* 4H-SiC in P63mc, O on C's site next to a vacancy of C, on the hexagonal site of C and the quasi-cubic site of C, net spin 0 μB at charge +2 and 1 μB at charge +1: HSE06 + one-dimensional multiphonon theory (remark: from an extrapolated curve; other routes probably dominate; such values missed their lab check badly, and real capture can be far faster) direct multiphonon capture cross-section at 300 K (electron capture at charge +2) 5.7e-21 cm², direct multiphonon capture cross-section at 150 K (electron capture at charge +2) 2.3e-21 cm², direct multiphonon capture cross-section at 450 K (electron capture at charge +2) 2.2e-20 cm², direct multiphonon capture coefficient at 300 K (electron capture at charge +2) 1.1e-13 cm³/s, activation energy of the capture cross-section near 300 K (electron capture at charge +2) 0.07 eV